Calculations on CH3O adsorbed on Mo(110) precovered with 1.8 CH2CHCHCH2 per nm² (1.12 nm² cell) with rev-vdW-DF2 (remark: the layer has a lower arrangement that the search missed) yield a nearest-neighbour O_ads–Mo_surf distance of 2.13 Å, an intra-adsorbate C–H bond length of 1.10 Å and an intra-adsorbate C–O bond length of 1.44 Å.